Calculated properties

YB4 (yttrium tetraboride) (P4/mbm) / r2SCAN + SOC (remark: The undoped crystal's own electrons and holes change the coefficient by 10 μV/K or more up to 10²¹ per cm³ at 300 K, up to 10²¹ at 600 K and up to 10²¹ at 900 K, and the second set's often at heavier doping and lower temperature too. Those values hang on the overlap, and on giving electrons and holes the same relaxation time. r2SCAN can close a real gap. HSE06 gives these bands no gap) / a-axis electrical conductivity per relaxation time σ/τ of the undoped material at 300 K: 170 ×10¹⁸ per Ω m s / a-axis electrical conductivity per relaxation time σ/τ of the undoped material at 600 K: 170 ×10¹⁸ per Ω m s / a-axis electrical conductivity per relaxation time σ/τ of the undoped material at 900 K: 170 ×10¹⁸ per Ω m s / intrinsic c-axis conductivity per unit relaxation time (σc/τ) at T = 300 K: 360 ×10¹⁸ per Ω m s / intrinsic c-axis conductivity per unit relaxation time (σc/τ) at T = 600 K: 360 ×10¹⁸ per Ω m s / intrinsic c-axis conductivity per unit relaxation time (σc/τ) at T = 900 K: 370 ×10¹⁸ per Ω m s
Sc2Pt3Si2 (Pbam) / HSE06 + SOC / undoped electrical conductivity over relaxation time at 300 K: 52 ×10¹⁸ per Ω m s / undoped electrical conductivity over relaxation time at 600 K: 54 ×10¹⁸ per Ω m s / undoped electrical conductivity over relaxation time at 900 K: 56 ×10¹⁸ per Ω m s
orthorhombic ruthenium diboride / HSE06 + SOC / undoped electrical conductivity over relaxation time at 300 K: 300 ×10¹⁸ per Ω m s / undoped electrical conductivity over relaxation time at 600 K: 300 ×10¹⁸ per Ω m s / undoped electrical conductivity over relaxation time at 900 K: 300 ×10¹⁸ per Ω m s
Bi2Sn3Se6 (R-3m) / r2SCAN + SOC (remark: The undoped crystal's own electrons and holes change the coefficient by 10 μV/K or more up to 10¹⁹ per cm³ at 300 K, up to 10²⁰ at 600 K and up to 10²⁰ at 900 K, and the second set's often at heavier doping and lower temperature too. Those values hang on the overlap, and on giving electrons and holes the same relaxation time. r2SCAN can close a real gap. HSE06 gives these bands a gap of 0.06 eV) / undoped electrical conductivity over relaxation time at 300 K: 2.4 ×10¹⁸ per Ω m s / undoped electrical conductivity over relaxation time at 600 K: 5.9 ×10¹⁸ per Ω m s / undoped electrical conductivity over relaxation time at 900 K: 9.3 ×10¹⁸ per Ω m s
Pt5PbSi (P4/mmm) / HSE06 + SOC / a-axis electrical conductivity per relaxation time σ/τ of the undoped material at 300 K: 110 ×10¹⁸ per Ω m s / a-axis electrical conductivity per relaxation time σ/τ of the undoped material at 600 K: 110 ×10¹⁸ per Ω m s / a-axis electrical conductivity per relaxation time σ/τ of the undoped material at 900 K: 120 ×10¹⁸ per Ω m s / intrinsic c-axis conductivity per unit relaxation time (σc/τ) at T = 300 K: 200 ×10¹⁸ per Ω m s / intrinsic c-axis conductivity per unit relaxation time (σc/τ) at T = 600 K: 200 ×10¹⁸ per Ω m s / intrinsic c-axis conductivity per unit relaxation time (σc/τ) at T = 900 K: 210 ×10¹⁸ per Ω m s
cubic Ag2O (Pn-3m) / HSE06 + SOC / undoped electrical conductivity over relaxation time at 600 K: 0.00021 ×10¹⁸ per Ω m s / undoped electrical conductivity over relaxation time at 900 K: 0.011 ×10¹⁸ per Ω m s
K2Sn2S5 (C2/c) / r2SCAN + SOC / undoped electrical conductivity over relaxation time at 900 K: 8.1e-05 ×10¹⁸ per Ω m s
Ba2Zn2O2TeSe (P3m1) / HSE06 + SOC / undoped electrical conductivity over relaxation time at 900 K: 0.00016 ×10¹⁸ per Ω m s
RbCd4As3 (R-3m) / r2SCAN + SOC (remark: The undoped crystal's own electrons and holes change the coefficient by 10 μV/K or more up to 10¹⁹ per cm³ at 300 K, up to 10²⁰ at 600 K and up to 10²⁰ at 900 K, and the second set's often at heavier doping and lower temperature too. Those values, of which some even have their sign reversed, hang on the gap, and on giving electrons and holes the same relaxation time. r2SCAN usually makes a gap too narrow) / a-axis electrical conductivity per relaxation time σ/τ of the undoped material at 300 K: 2.1 ×10¹⁸ per Ω m s / a-axis electrical conductivity per relaxation time σ/τ of the undoped material at 600 K: 5.9 ×10¹⁸ per Ω m s / a-axis electrical conductivity per relaxation time σ/τ of the undoped material at 900 K: 9.8 ×10¹⁸ per Ω m s / intrinsic c-axis conductivity per unit relaxation time (σc/τ) at T = 300 K: 0.13 ×10¹⁸ per Ω m s / intrinsic c-axis conductivity per unit relaxation time (σc/τ) at T = 600 K: 0.25 ×10¹⁸ per Ω m s / intrinsic c-axis conductivity per unit relaxation time (σc/τ) at T = 900 K: 0.38 ×10¹⁸ per Ω m s
Zr2TiNi4Sb4 (I-42m) / HSE06 + SOC / a-axis electrical conductivity per relaxation time σ/τ of the undoped material at 600 K: 0.013 ×10¹⁸ per Ω m s / a-axis electrical conductivity per relaxation time σ/τ of the undoped material at 900 K: 0.22 ×10¹⁸ per Ω m s / intrinsic c-axis conductivity per unit relaxation time (σc/τ) at T = 600 K: 0.0098 ×10¹⁸ per Ω m s / intrinsic c-axis conductivity per unit relaxation time (σc/τ) at T = 900 K: 0.16 ×10¹⁸ per Ω m s
CuCl (Pa-3) / r2SCAN + SOC (remark: The undoped crystal's own electrons and holes change the coefficient by 10 μV/K or more up to 10¹⁸ per cm³ at 600 K and up to 10¹⁹ at 900 K, and the second set's often at heavier doping and lower temperature too. Those values, of which some even have their sign reversed, hang on the gap, and on giving electrons and holes the same relaxation time. r2SCAN usually makes a gap too narrow. HSE06 gives these bands a gap of 2.13 eV) / undoped electrical conductivity over relaxation time at 600 K: 0.0040 ×10¹⁸ per Ω m s / undoped electrical conductivity over relaxation time at 900 K: 0.10 ×10¹⁸ per Ω m s
β-SnS (Cmcm) / HSE06 + SOC / intrinsic c-axis conductivity per unit relaxation time (σc/τ) at T = 300 K: 5.5e-05 ×10¹⁸ per Ω m s / intrinsic c-axis conductivity per unit relaxation time (σc/τ) at T = 600 K: 0.030 ×10¹⁸ per Ω m s / intrinsic c-axis conductivity per unit relaxation time (σc/τ) at T = 900 K: 0.32 ×10¹⁸ per Ω m s
Hg2SnSe4 (I-4) / r2SCAN + SOC (remark: The undoped crystal's own electrons and holes change the coefficient by 10 μV/K or more up to 10¹⁸ per cm³ at 600 K and up to 10¹⁹ at 900 K, and the second set's often at heavier doping and lower temperature too. Those values, of which some even have their sign reversed, hang on the gap, and on giving electrons and holes the same relaxation time. r2SCAN usually makes a gap too narrow. HSE06 gives these bands a gap of 0.91 eV) / a-axis electrical conductivity per relaxation time σ/τ of the undoped material at 300 K: 7.1e-05 ×10¹⁸ per Ω m s / a-axis electrical conductivity per relaxation time σ/τ of the undoped material at 600 K: 0.027 ×10¹⁸ per Ω m s / a-axis electrical conductivity per relaxation time σ/τ of the undoped material at 900 K: 0.25 ×10¹⁸ per Ω m s / intrinsic c-axis conductivity per unit relaxation time (σc/τ) at T = 300 K: 5.6e-05 ×10¹⁸ per Ω m s / intrinsic c-axis conductivity per unit relaxation time (σc/τ) at T = 600 K: 0.022 ×10¹⁸ per Ω m s / intrinsic c-axis conductivity per unit relaxation time (σc/τ) at T = 900 K: 0.22 ×10¹⁸ per Ω m s
ordered Hg0.5Zn0.5Te (Cm) / HSE06 + SOC / intrinsic conductivity per unit relaxation time (σ/τ) along the best-conducting principal axis at T = 600 K: 0.0022 ×10¹⁸ per Ω m s / intrinsic conductivity per unit relaxation time (σ/τ) along the best-conducting principal axis at T = 900 K: 0.043 ×10¹⁸ per Ω m s / undoped electrical conductivity normalised by relaxation time τ (second principal axis, 600 K): 0.0020 ×10¹⁸ per Ω m s / undoped electrical conductivity normalised by relaxation time τ (second principal axis, 900 K): 0.040 ×10¹⁸ per Ω m s / σ3/τ (undoped, 600 K): 0.0019 ×10¹⁸ per Ω m s / σ3/τ (undoped, 900 K): 0.038 ×10¹⁸ per Ω m s
PtGeSeS2 (C2/m) / HSE06 + SOC / undoped electrical conductivity over relaxation time at 900 K: 9.2e-05 ×10¹⁸ per Ω m s
Bi2Te3 (bismuth(III) telluride) (C2/m) / r2SCAN + SOC (remark: The undoped crystal's own electrons and holes change the coefficient by 10 μV/K or more up to 10¹⁹ per cm³ at 300 K, up to 10²⁰ at 600 K and up to 10²⁰ at 900 K, and the second set's often at heavier doping and lower temperature too. Those values, of which some even have their sign reversed, hang on the gap, and on giving electrons and holes the same relaxation time. r2SCAN usually makes a gap too narrow. HSE06 gives these bands a gap of 0.13 eV) / intrinsic conductivity per unit relaxation time (σ/τ) along the best-conducting principal axis at T = 300 K: 1.4 ×10¹⁸ per Ω m s / intrinsic conductivity per unit relaxation time (σ/τ) along the best-conducting principal axis at T = 600 K: 6.0 ×10¹⁸ per Ω m s / intrinsic conductivity per unit relaxation time (σ/τ) along the best-conducting principal axis at T = 900 K: 12 ×10¹⁸ per Ω m s / undoped electrical conductivity normalised by relaxation time τ (second principal axis, 300 K): 1.1 ×10¹⁸ per Ω m s / undoped electrical conductivity normalised by relaxation time τ (second principal axis, 600 K): 5.0 ×10¹⁸ per Ω m s / undoped electrical conductivity normalised by relaxation time τ (second principal axis, 900 K): 10 ×10¹⁸ per Ω m s